First-principles data

We ran r²SCAN on a Ga atom (bonded to 5 O; 2.41 Å from the defect) at an O vacancy holding two H (charge 0; as two H on metals; the missing O was bonded to 2 Ga; nearest metals Ga at 1.7 Å, Ga at 1.9 Å, Ga at 2.6 Å, In at 3.4 Å and In at 3.5 Å) in a-InGaO (In:Ga = 1:2) (remark: not checked against measurements; a learned potential made the glass; includes a lasting rearrangement of the glass; with the core hole its sign may differ) and found that its initial-state ΔBE(Ga 1s) vs. the Ga mean in the defect-free film is -0.01 eV and its initial-state chemical shift of the Ga 1s XPS binding energy from the same atom's defect-free value is 0.08 eV.
We ran rev-vdW-DF2//r²SCAN+rVV10 on RuO₄ adsorbed on Si(100)-(2×1) with one NH₂ and one H per dimer, all NH₂ on the same side of the row (coverage 0.85 per nm², reacted: split into RuO (on Si) and 3 × O (on Si), 3 Ru-O bonds opened) (remark: not checked against measurements; other products may be lower) and found that its adsorption energy of the reacted state relative to the gas-phase molecule (negative if exothermic) is -7.14 eV.
When gaseous AsCl2(NiPr2) (name: dichloro(diisopropylamino)arsine) is calculated with binary-encounter-Bethe (BEB) theory on Hartree-Fock orbitals with an ωB97M-V threshold (remark: not checked against measurements), the total electron ionization cross section at 10 eV is 0.231 Å², the total electron ionization cross section at 12 eV is 0.780 Å², the total electron ionization cross section at 15 eV is 2.99 Å², the total electron ionization cross section at 20 eV is 8.98 Å², the total electron ionization cross section at 30 eV is 17.8 Å² and the total electron ionization cross section at 50 eV is 25.3 Å².
When HF₂⁻ attack on the Ge-Ge bond of Ge(OGeH₃)₂(GeH₃)-GeH₃ in aqueous solution (cluster model of native-oxide-covered germanium) (3 additional explicit water molecules, 1 M etchant, direct pathway without adduct formation) is calculated with ωB97M-V/SMD//B3LYP-D4 (remark: this method missed its lab check; in ωB97M-V/SMD it lies below a neighboring minimum, so is no barrier from that side), the free energy of the third activated complex (H transfer) relative to the sum of the individual reactant free energies at 25 °C is 103.6 kJ mol⁻¹.
When O2 adsorbed on Rh(111) precovered with 1.3 hfac per nm² (1.57 nm² cell, hfac: hexafluoroacetylacetonate) is calculated with rev-vdW-DF2, the nearest-neighbour O_ads–Rh_surf distance is 1.97 Å and the d_O–O of the adsorbed species is 1.42 Å.
We ran LAK on r²SCAN geometries on an O atom (bonded to 1 In and 2 Ga; 2.65 Å from the defect) at an O vacancy holding one H (charge -1; as H on metal; the missing O was bonded to 2 In and 2 Ga; nearest metals Ga at 1.7 Å, Ga at 1.9 Å, In at 2.9 Å, In at 3.4 Å and In at 3.4 Å) in amorphous oxide with a metal composition of In:Ga:Zn = 3:2:1 (remark: such values missed their lab check; a learned potential made the glass; it may ionize in a larger cell; metals trap two of the electrons, and in HSE06 such forms are almost never as stable as charge +1; includes a lasting rearrangement of the glass) and found that its NQCC C_Q for ¹⁷O is 4.40 MHz.
We ran r²SCAN ΔSCF on r²SCAN+rVV10 geometries on a C atom (in C2H6N; bonded to 3 H and N; one of 2 alike) of the adsorbed product of the step Zr(NMe2)4 → Zr(NMe2)3* + NMe2* on clean (1̄11)-oriented monoclinic HfO₂ surface (adsorbed at an areal density of 0.76/nm²) (remark: its lab check passed, but had no case like this; the product may have lower forms) and found that its C 1s binding energy (referenced to the vacuum level of the adsorbate-free surface, calibrated to one measured line) is 289.89 eV.
When the reaction Al(CH3CH(CH2)CH3)2(hfac)* → Al(CH3CH(CH2)CH3)(hfac)* + CH3CH(CH2)CH3* on Al/Cu-terminated θ-CuAl2(101) (hfac: hexafluoroacetylacetonate) is calculated with r²SCAN+rVV10//rev-vdW-DF2 (remark: the same calculation in rev-vdW-DF2 missed its lab check; the barrier may be far too high, as the top wasn't joined to the reactant; no saddle, as the path falls straight to the products; further bonds break past the saddle), the barrier along the proposed path, relative to the gas-phase reactant is -1.81 eV.
We ran r²SCAN on heavily doped BP (F-43m) with 1.56% substitution of B by C ([C] = 6.7×10²⁰ cm⁻³) (regularly spaced neutral dopants, constrained to the pristine r2SCAN cell, no SO coupling) (remark: not checked against measurements) and found that its Bloch spectral weight of the unfolded band at the Fermi level E_F is 65 %, its fraction of the band's weight on carbon at the Fermi surface is 6.6 % and its wavefunction weight of the undoped band on the replaced atom at k_F is 0.6 %.
We ran r²SCAN+rVV10 on the reaction NH3(g) → NH2* + H* (dissociative adsorption; NH2 goes to the Al atom and H to the As atom) at two bonded surface atoms (bare Al and bare As) on bare AlAs (110) surface (1.36 nm² surface cell) and found that its newly formed N–Al bond distance in the final state is 1.77 Å and its newly formed H–As bond distance in the final state is 1.56 Å.
We ran LC-ωPBE-D3(BJ)/SMD//B3LYP-D4 on the aqueous cleavage of the Si-O bond of Si(NH2)3-OSiH3 (a cluster model of silicon oxynitride) by HO2⁻ (keeping its O-O bond) (plus 3 explicit H2O, etchant conc. 1 M, proceeding associatively on a path other than the lowest found) (remark: this method missed its lab check) and found that its overall free-energy barrier ΔG‡ (25 °C, largest climb from the reactants or any earlier minimum) is 59.3 kJ mol⁻¹.
We ran r²SCAN on heavily doped AlAs (F-43m) with 3.12% substitution of Al by Mg ([Mg] = 6.8×10²⁰ cm⁻³) (regularly spaced neutral dopants, constrained to the pristine r2SCAN cell, no SO coupling) (remark: the same calculation in HSE06 missed its lab check) and found that its optical m* for p-type carriers is 0.581 m_0 and its ħω_p is 1.27 eV.
When the gas-phase dissociation PH(NEt2)2 → PH(NEt2) + NEt2 is calculated with r²SCAN-D4//ωB97X-D3(BJ) (remark: not checked against measurements), the bond cleavage energy at 0 K is 2.44 eV.
We ran HSE06 on r²SCAN+rVV10 geometries on polar orthorhombic (Pca21) Hf0.75Zr0.25O2 with Ti on 3.12% of the cation sites (stress-free, one quasi-random Hf23Zr8TiO64 cell, uniform polarization reversal through the tetragonal structure) (remark: not checked against measurements) and found that its ferroelectric switching energy barrier is 60.4 meV per formula unit.
We ran r²SCAN on a Ga atom (with a share of the trapped electrons; neighbours O at 1.91, 2.01, 2.01, 2.09 and 2.13 Å; nearest metal Ga at 2.73 Å; 1.72 Å from the defect) at an O vacancy (charge 0; the missing O was bonded to 4 Ga; nearest metals Ga at 1.2 Å, Ga at 1.7 Å, Ga at 2.2 Å, Ga at 2.5 Å and Ga at 3.5 Å) in a-Ga₂O₃ (remark: not checked against measurements; a learned potential made the glass; with the core hole its sign may differ) and found that its initial-state ΔBE(Ga 1s) vs. the Ga mean in the defect-free film is -0.04 eV and its initial-state chemical shift of the Ga 1s XPS binding energy from the same atom's defect-free value is 0.28 eV.
We ran B3LYP-D4/C-PCM with no outer waters on [Fe(C₆H₄O₂)(OH)(H₂O)₂]⁻(aq) (distorted trigonal bipyramidal, quintet, ligand bound by 2 phenolic O; ligand, in any protonation state: catecholate) and found that its shortest bond length from Fe to the ligand's phenolic O is 2.020 Å, its longest bond length from Fe to the ligand's phenolic O is 2.118 Å, its d(Fe–OH) is 1.951 Å, its shortest Fe–O_w bond distance is 2.199 Å and its maximum Fe–O distance to coordinated water is 2.294 Å.
When the recoil ejection of MoS from the surface of initially bare Mo(100), then modified (added S: 7.6 per nm²) (kick along the outward normal to the group MoS as a whole with ligands that it shared with its neighbours, which has 9 Mo-Mo, 3 Mo-S and 4 S-Mo bonds to the surface and whose Mo lies 1.25 Å below the highest atom, 0.79 nm² cell at 0 K) is calculated with PBEsol on r²SCAN geometries (remark: the same calculation in r2SCAN missed its lab check on differences between elements' cohesive energies), the energy required to fully detach neutral MoS without re-optimisation of either fragment is 11.14 eV.
We ran PBEsol on HSE06 geometries on Co_Hf in HfSiO₄ (hafnium(IV) silicate) [I4₁/amd, no. 141] (charge -2, spin 3/2, about Cs symmetry, nucleus: O with 1 Si at 1.60 Å and 1 Hf at 2.03 Å, 2.33 Å from the atom with the most spin, mean of 2 alike) and found that its ¹⁷O isotropic hyperfine coupling constant is -7.20 MHz, its ¹⁷O dipolar hyperfine coupling T (A∥ = a_iso + 2T) is -2.62 MHz, its ¹⁷O quadrupole coupling constant is -2.90 MHz and its spin density integrated over the atom's Voronoi cell is 0.040 electrons.
When interstitially incorporated W in amorphous SiO₂ (q = 0, average of the lowest-energy sites of the cells) is calculated with r²SCAN (remark: this method missed its lab check; a learned potential made the glass), the distance from W to its nearest neighbor is 1.81 Å.
When the (V_Al + Hf_Al) complex in θ-aluminum(III) oxide (charge -1, spin 1/2, on the Al site with 4 O at a mean 1.77 Å and the Al site with 6 O at a mean 1.93 Å, about Cs symmetry, nucleus: Al with 6 O at 1.84 to 1.97 Å, part of the defect, 3.48 Å from the atom with the most spin) is calculated with DD-PBE0 on HSE06 geometries (remark: the isotropic part lacks core polarization), the isotropic component of the aluminum-27 hyperfine interaction is -0.25 MHz and the ²⁷Al anisotropic hyperfine constant b (A∥ = a + 2b) is 0.47 MHz.
When one triplet O2 molecule in SnO₂ (amorphous) (at one cell's bottleneck, in a ring of 5 Sn and 5 O atoms, centred 1.43 Å from the nearest atom of the undisturbed glass, closest contact O to O 2.15 Å) is calculated with PBE0-D3(BJ) on r²SCAN+rVV10 geometries (remark: not checked against measurements; a learned potential made the glass; the search can miss sites where the gas takes an electron or reacts), the permeation activation energy E_P (maximum along the most favorable pathway through the glass, measured from the free gas) is 3.20 eV and the diffusion energy barrier ΔE_diff (top of the easiest pathway through the glass, with the lowest-energy site as zero) is 2.23 eV.
We ran HSE06 on r²SCAN+rVV10 geometries on antipolar o-HfO₂ (Pbca) with 12.5% La cation substitution compensated by 3.12% vacancies on the O sublattice (coherent with the (001) plane of the polar phase at -2% biaxial strain, in its own most stable orientation, one SQS supercell (Hf₂₈La₄O₆₂)) (remark: not checked against measurements; the polar phase is strongly distorted) and found that its energy above the polar Pca2_1 film is -34.8 meV per formula unit.
When the removal of one surface atom as Zr(g) on ZrN(100) + 4.8 H/nm² (adsorbed on the bare surface) (surface unit cell of 0.84 nm²) is calculated with rev-vdW-DF2//r²SCAN+rVV10 (remark: not checked against measurements; a rebuilt layer, which a real surface needn't reach; an upper bound), the E_removal (easiest site found, any ligands from the surface) is 9.96 eV.
When an O atom (neighbours Ga at 1.86 Å (which has 4 O), In at 2.09 Å (5 O), In at 2.12 Å (6 O)) in a-InGaO (In:Ga = 1:1) (defect-free, melt-quenched sample 8, broadened by 1 eV, energy scale aligned to the experimental peak of ZnO) is calculated with r²SCAN with a full core hole (remark: not checked against measurements; a learned potential made the glass), the O K-edge σ_abs at peak 1 of 4 is 1.03 Mb, the O K-edge XANES peak height (absolute cross section, 2nd of 4 peaks) is 0.96 Mb, the σ_peak (O K-edge XAS, peak 3 of 4) is 0.52 Mb and the oxygen K-edge X-ray absorption cross section at peak 4 of 4 is 0.35 Mb.
When an O atom (bonded to 1 In and 3 Zn; 3.68 Å from the defect) at an O vacancy with one H 2.1 Å away (charge -1; as H on metal; the missing O was bonded to 2 Ga and 1 Zn; the metals nearest to the vacant site are Ga at 1.4 Å, Ga at 1.4 Å, Zn at 2.1 Å, In at 3.1 Å and Zn at 3.1 Å) in amorphous In-Ga-Zn oxide (In:Ga:Zn = 1:1:2) is calculated with r²SCAN (remark: not checked against measurements; a learned potential made the glass; metals trap two of the electrons, and in HSE06 such forms are almost never as stable as charge +1; without the cell's charged background, about 0.2 eV higher per unit of positive charge; with the core hole its sign may differ), the initial-state ΔBE(O 1s) vs. the O mean in the defect-free film is 0.08 eV and the initial-state chemical shift of the O 1s XPS binding energy from the same atom's defect-free value is 0.07 eV.
When a Zn atom (bonded to 4 O; 2.06 Å from the defect) at an O vacancy (charge +2; the missing O was bonded to 1 Ga and 2 Zn; nearest metals Zn at 2.1 Å, Zn at 2.1 Å, Ga at 2.5 Å, Zn at 2.9 Å and Zn at 3.3 Å) in a-GaZnO (Ga:Zn = 1:2) is calculated with r²SCAN (remark: such values missed their lab check; a learned potential made the glass; includes a lasting rearrangement of the glass), the ⁶⁷Zn quadrupolar coupling constant C_Q is 16.2 MHz and the asymmetry parameter η of the electric field gradient tensor is 0.34.
When the reaction Se-Se + CH3OH → Se-OCH3 + H-Se of one molecule with one Se-Se bond in GeSe₂ (amorphous) (at one 2.34 Å bond picked as typical, with the attacked Se bonded to 1 Se and 1 Ge, and the leaving Se to 1 Se and 1 Ge at an angle of 98° to the bond, in the product) is calculated with r²SCAN+rVV10 (remark: a learned potential made the glass), the distance between the attacked and leaving Se atoms is 3.05 Å, the r(Se_attacked–O_molecule) is 1.84 Å, the internuclear distance r from the transferred H to the O of the attacking molecule is 5.70 Å and the distance between the leaving Se and the transferred H is 1.48 Å.
We ran harmonic transition-state theory on r²SCAN+rVV10//rev-vdW-DF2 on the reaction NiCp(NO)* → Ni(cyclo[CCHCHCHCH])(NO)* + H* on Si-terminated NiSi2(111) precovered with 7.8 H per nm² (1.15 nm² cell) (remark: the same calculation in rev-vdW-DF2 missed its lab check on clean surfaces' barriers; the surface itself rearranges; the layer rearranges into a higher form than its reference, and a lower one may exist; may be too fast, as any rise to the separated fragments isn't counted) and found that its log10(reaction probability per collision from the gas) at 300 °C, site blocking by the layer ignored is -12.4.
When N-vacancy defect near the interface between HfO₂ and GaN(0001) (6.2 Å into the GaN from interface 2, the N face, (000-1), of GaN against HfO2, total charge +2, reaction: H in the N vacancy → the vacancy + H on a nearby anion) is calculated with r²SCAN (remark: one path at one site in one model; an end point may not be fully relaxed; a higher saddle may be missing; the products have a lower arrangement; not checked against measurements), the reverse barrier is 0.80 eV.
When polar orthorhombic (Pca21) HfO2 with Al on 3.12% of the cation sites, Y on 3.12% of the cation sites and compensating vacancies on 1.56% of the O sites (stress-free, one quasi-random Hf30AlYO63 cell, uniform polarization reversal through the tetragonal structure) is calculated with r²SCAN+rVV10 (remark: not checked against measurements; the tetragonal structure is distorted), the ferroelectric switching energy barrier is 59.0 meV per formula unit, the ΔE(reversed − initial), same dopant site occupancy is 9.5 meV per formula unit and the ferroelectric polarization P_s along c, half of the total reversal 2P_s is 48.0 μC cm⁻².
We ran LDA on monoclinic P21/c ZrO₂ with uncompensated V_O on 3.12% of the O sites (Zr₃₂O₆₂ cell, energetically most favorable orientation of this phase when held to the polar phase's (001) plane at 0% equibiaxial strain) (remark: not checked against measurements) and found that its energy above the polar Pca2_1 film is -28.1 meV per formula unit.
When O-deficient site (V_O) with added H close to the a-ZrO₂/a-Al₂O₃ interface (in the amorphous Al₂O₃, 0.9 Å away from interface 1) is calculated with HSE06 (remark: one site in one model; includes a wider rearrangement of the stack; a lower structure may be missing; the passivant doesn't stay bonded at the defect; a nearby site is lower; a lower state of another sort isn't counted; its depth differs with its charge; not checked against measurements), the E_b(H) at E_F = E_V of a-ZrO₂ (vs. free H atom, E_b > 0 means bound) is 4.98 eV and the H binding energy with E_F at midgap of a-ZrO₂ (free-atom reference, positive = bound) is 2.45 eV.